* NdPdSn [P-62m]: DFT-r2SCAN ε_2^inter(0.5 eV) 15, ε_2^inter(0.75 eV) 18, ε_2^inter(1 eV) 30, ε_2^inter(1.25 eV) 32, ε_2^inter(1.5 eV) 32, ε_2^inter(2 eV) 18
* In4GeS3 [Pmmn, no. 59]: r2SCAN+rVV10 ε_2^inter(3 eV) 9.9, ε_2^inter(5 eV) 8.5
* CaLaY2Ru [P4/mmm]: DFT-r2SCAN ε_2^inter(3 eV) 13, ε_2^inter(5 eV) 2.9
* Y2Ni2Cu [C2/c, no. 15]: DFT-r2SCAN ε_2^inter(3 eV) 13, ε_2^inter(5 eV) 5.6
* Pd4BBi [C2/c]: DFT-r2SCAN ε_2^inter(3 eV) 11, ε_2^inter(5 eV) 8.1
* NiAs-type zirconium monotelluride [P63/mmc, no. 194]: DFT-r2SCAN ε_2^inter(3 eV) 9.8, ε_2^inter(5 eV) 11
* ZrTi4In3 [P4/mmm, no. 123]: DFT-r2SCAN ε_2^inter(3 eV) 13, ε_2^inter(5 eV) 12
* La2AgZn2 [C2/m, no. 12]: DFT-r2SCAN ε_2^inter(0.5 eV) 90, ε_2^inter(0.75 eV) 64, ε_2^inter(1 eV) 45, ε_2^inter(1.25 eV) 34, ε_2^inter(1.5 eV) 26, ε_2^inter(2 eV) 17
* Y2MgIr4Si3 [P-4m2, no. 115]: DFT-r2SCAN ε_2^inter(3 eV) 12, ε_2^inter(5 eV) 6.8
* NaLi4Cu3F12 [Im-3, no. 204]: DFT-r2SCAN ε_2^inter(3 eV) 0.22, ε_2^inter(5 eV) 2.4
* ordered TiNiCuIn0.5Ga0.5 [P-4m2, no. 115]: DFT-r2SCAN ε_2^inter(3 eV) 15, ε_2^inter(5 eV) 9.5
* Li2NiPdCd2In2 [P-4m2, no. 115]: DFT-r2SCAN ε_2^inter(3 eV) 13, ε_2^inter(5 eV) 5.3